First-principles data

When KDy(CO₃)₂ (C2/c) is calculated with r2SCAN shifted to the HSE06 gap, the refractive index at long wavelengths is 1.64, the electronic permittivity is 2.68, the refractive index at 589 nm is 1.65, the birefringence at long wavelengths is 0.123, the birefringence at 589 nm is 0.128 and the Abbe number is 62.

We ran r2SCAN+U shifted to the HSE06 gap on PbCrF₄ (I4/mcm) and found that its refractive index at long wavelengths is 1.70, its electronic permittivity is 2.88, its refractive index at 589 nm is 1.72, its birefringence at long wavelengths is 0.003, its birefringence at 589 nm is 0.003 and its Abbe number is 38.